First-principles data

Q: What does r2SCAN give for tetragonal CaCuZnSi2 (No. 119)?
A: The nearest neighbours (Si–Si) is 2.35 Å, the nearest neighbours (Cu–Si) is 2.45 Å, the nearest neighbours (Zn–Si) is 2.45 Å and the nearest neighbours (Ca–Si) is 3.10 Å.

Q: What does r²SCAN+U give for monoclinic Sr3LaMn2W2O12 (No. 4)?
A: The nearest neighbours (W–O) is 1.88 Å, the nearest neighbours (Mn–O) is 2.10 Å, the nearest neighbours (La–O) is 2.35 Å and the nearest neighbours (Sr–O) is 2.47 Å.